the reaction MoOCl* → MoCl* + O* on Si-terminated hexagonal MoSi2(10-11) by rev-vdW-DF2 => transition-state Mo–O bond length for the bond being broken 2.73 Å, transition-state imaginary-mode wavenumber with immobile slab atoms, sign dropped 128 1/cm, q_Bader(ads) at the TS -1.44 e, ZPE(TS) − ZPE(reactant state) -0.02 eV
*MoO₂I → *MoOI + *O over Mo(110) by rev-vdW-DF2 (remark: the saddle has no imaginary mode on a rigid slab; an earlier saddle may be higher) => transition-state Mo–O bond length for the bond being broken 3.05 Å, q_Bader(ads) at the TS -2.09 e, ZPE(TS) − ZPE(reactant state) -0.01 eV
the reaction MoO(OH)* → MoO* + OH* on Si-terminated Mo3Si(110) by rev-vdW-DF2 => transition-state Mo–O bond length for the bond being broken 3.41 Å, transition-state imaginary-mode wavenumber with immobile slab atoms, sign dropped 64 1/cm, q_Bader(ads) at the TS -1.52 e, ZPE(TS) − ZPE(reactant state) -0.03 eV
elementary step MoOBr₂* → MoBr₂* + O* on β-Mo₂N(001) (Mo/N termination) by rev-vdW-DF2 => transition-state Mo–O bond length for the bond being broken 3.54 Å, transition-state imaginary-mode wavenumber with immobile slab atoms, sign dropped 92 1/cm, q_Bader(ads) at the TS -1.35 e, ZPE(TS) − ZPE(reactant state) -0.03 eV